DFT results

formula, symmetry, theory, result
Al₁₁FeSr, C2/m, DFT (r2SCAN), elastic stiffness constant C44 50.1 GPa; elastic stiffness constant C55 45.3 GPa; elastic stiffness constant C66 54.3 GPa; elastic stiffness constant C15 -0.3 GPa; elastic stiffness constant C25 -8.2 GPa; elastic stiffness constant C35 3.8 GPa
Ag2ZnSnCl6, R3, DFT (r2SCAN), mean Bader atomic volume of silver 20.4 Å3; mean Bader atomic volume of zinc 10.6 Å3; mean Bader atomic volume of tin 22.2 Å3; mean Bader atomic volume of chlorine 27.9 Å3
Ca₄Co₃In₁₆, P4/mmm, DFT (r2SCAN), g(EF) 0.41 per eV per atom
Y2Al3Ge, Pmm2, DFT (r2SCAN), reflection dip wavelength λ_dip 440 nm; reflectance at the local minimum of the reflection spectrum 48 %
Al₃AuV₄, Immm, DFT (r2SCAN), Drude plasma energy ħΩ_p 2.45 eV; Fermi velocity vF (rms) 2.41 ×10⁵ m/s; ρλ 21.9 ×10⁻¹⁶ Ω m²; minimum plasma frequency 2.01 eV; largest principal plasma frequency 2.98 eV; resistivity × MFP along the best axis 15.8 ×10⁻¹⁶ Ω m²
RuZn₁₁Zr, C2/m, DFT (r2SCAN), Drude plasma energy ħΩ_p 3.75 eV; Fermi velocity vF (rms) 4.62 ×10⁵ m/s; ρλ 17.1 ×10⁻¹⁶ Ω m²; minimum plasma frequency 3.38 eV; largest principal plasma frequency 4.31 eV; resistivity × MFP along the best axis 13.1 ×10⁻¹⁶ Ω m²
Ga₂Ni₄Ti₃, P-3m1, DFT (r2SCAN), formation energy per atom -0.50 eV per atom
Rh2ZnGa, P4/mmm, DFT (r2SCAN), ρλ product along the least favorable axis 12.4 ×10⁻¹⁶ Ω m²
CoIn₂La₆Ru, Fm-3m, DFT (r2SCAN), mean Bader atomic volume of lanthanum 27.2 Å3; mean Bader atomic volume of cobalt 19.9 Å3; mean Bader atomic volume of ruthenium 25.3 Å3; mean Bader atomic volume of indium 51.3 Å3
Se₂Te, C2/m, hybrid DFT (HSE06), calculated VBM–CBM gap 1.17 eV
C₄NTi₈, R-3m, DFT (r2SCAN), interband imaginary permittivity ε″ at 3 eV 14; interband imaginary permittivity ε″ at 5 eV 9.0
HfPt₂Sc₂, P4/mbm, DFT (r2SCAN), interband imaginary permittivity ε″ at 0.5 eV 70; interband imaginary permittivity ε″ at 0.75 eV 47; interband imaginary permittivity ε″ at 1 eV 53; interband imaginary permittivity ε″ at 1.25 eV 35; interband imaginary permittivity ε″ at 1.5 eV 31; interband imaginary permittivity ε″ at 2 eV 17